[MACE-MPA-0 (machine-learned potential)] cubic In3AlO (space group Pm-3m, No. 221): shear modulus (VRH average) = 5.83 GPa, E_Hill = 16.49 GPa, elastic tensor component C11 = 59.08 GPa, elastic tensor component C12 = 18.84 GPa, elastic tensor component C44 = 1.66 GPa, isotropic Poisson ratio (VRH) = 0.415
[LDA] HfSnTeS3, 2D sheet: near-Fermi-level density of states (DOS, window half-width ≈ 0.2 eV) = 0.174 states/eV per atom
[r²SCAN] monoclinic WCr3P6Sb2 (space group Cm, No. 8): volume per atom = 15.1 Å3/atom
[PBEsol] orthorhombic CoNiFeCu (space group Pmm2, No. 25), (001) plane strained biaxially by +3%: volume per atom = 11.2 Å3/atom
[r²SCAN] tetragonal LuCu4 (space group I4/m, No. 87): calculated density = 10.04 g/cm3, avg. NN distance rNN = 2.488 Å, unit-cell parameter a = 5.944 Å, cell length c = 4.018 Å, avg. NN distance at the Cu site (12 neighbors) = 2.720 Å
[HSE06] LaTlInYSe4 (space group P2/m), on the lattice of LaTlInBiSe4: calculated band gap Eg = 1.56 eV
[rVV10] hexagonal Ne (space group P6_3/mmc, No. 194), at p = 1.5 GPa: shear modulus (VRH average) = 5.28 GPa, E_Hill = 13.94 GPa, elastic tensor component C11 = 21.09 GPa, elastic tensor component C12 = 9.95 GPa, elastic tensor component C13 = 7.90 GPa
[PET-OMat-S (machine-learned potential)] tetragonal CeIrAl4Ge2 (space group P4/mmm, No. 123) (remark: without LO-TO splitting): ω_max(Γ) = 369 cm⁻¹
[PET-OMat-S (machine-learned potential)] Sc2Ni11AuIn2 (space group I4/mmm): elastic tensor component C44 = 91.53 GPa, isotropic Poisson ratio (VRH) = 0.321, vL (polycrystal) = 5.034 km/s, aggregate shear-wave velocity VS = 2.587 km/s, ΘD (elastic) = 364.0 K
[MACE-MPA-0 (machine-learned potential)] trigonal Zr2PdAu3Al2 (space group P3m1, No. 156) (remark: without LO-TO splitting): ω_max(Γ) = 273 cm⁻¹
[r²SCAN] Be2Zn3S5 (space group R3m), on the lattice of Be2Zn3Se5: hole effective mass mh* harmonically averaged over directions = 0.527 m_e
[WC] orthorhombic Sn2GeSi5 (space group Cmm2, No. 35): calculated band gap Eg = 0.15 eV